When bcc Mo Σ5 (310)[001] symmetrical tilt grain boundary with Sn impurity (solute at its minimum-energy site, area per solute 0.78 nm²) is calculated with r2SCAN, the shortest Sn-Mo distance from the solute is 2.71 Å, the Bader charge of the Sn solute is -0.22 e and the Voronoi volume of the Sn solute is 18.5 Å³.